First-principles data

HSE06 hybrid DFT predicts that In3BrCl2 (space group Cm) has a computed band gap of 2.22 eV.